Simulation summary

1. elementary step N2* → 2N* on Ir(211) in the presence of 9.1 NH* per nm², slab cell with a surface area of 1.09 nm²: harmonic transition-state theory on rev-vdW-DF2 (remark: this method missed its lab check on clean surfaces' barriers; the barrier may be too high, as the path starts above the reactants' lowest state) log10 of the reverse rate constant in s⁻¹ at 300 °C, per site at unit coverages 4.9, decadic logarithm of the reactive sticking coefficient at 300 °C in the absence of blocking by the layer -22.9
2. surface decomposition of Ru(C6H6)(1,3-cyclohexadiene)* to Ru(cyclo[CCHCHCHCHCH])(1,3-cyclohexadiene)* + H* on Ru(0001) bearing 2.5 CN per nm², 1.59 nm² cell, chd: 1,3-cyclohexadiene: harmonic transition-state theory on rev-vdW-DF2 (remark: this method missed its lab check on clean surfaces' barriers; an adsorbate's ring lies on the surface, and has nearly left its metal) log10 of the reverse rate constant in s⁻¹ at 300 °C, per site at unit coverages -17.1